DFT results

## Bi3 In2 Sn2 (Cmmm)
r²SCAN+rVV10 results
states at Fermi level with spin-orbit coupling: 0.53 per eV per atom

## Ba1 Bi2 In1 Zn1 (C2/m)
r²SCAN+rVV10 results
states at Fermi level with spin-orbit coupling: 0.28 per eV per atom

## Al1 Cu1 Pt1 Sc1 (F-43m)
r²SCAN results
states at Fermi level with spin-orbit coupling: 0.43 per eV per atom
cohesive energy with spin-orbit coupling: 5.01 eV/atom

## In2Ta2NbS6 (R32)
r²SCAN results
states at Fermi level with spin-orbit coupling: 0.25 per eV per atom

## Al1 Ir1 Ni1 O6 (P-31c)
r²SCAN+U results
states at Fermi level with spin-orbit coupling: 0.36 per eV per atom

## Hf4 Mn3 Ni1 (P2/m)
r²SCAN results
states at Fermi level with spin-orbit coupling: 0.79 per eV per atom
cohesive energy with spin-orbit coupling: 4.89 eV/atom

## Cu3 I4 (P-43m)
r²SCAN+rVV10 results
states at Fermi level with spin-orbit coupling: 0.57 per eV per atom

## Au2SnTe3 (Imm2)
r²SCAN+rVV10 results
states at Fermi level with spin-orbit coupling: 0.16 per eV per atom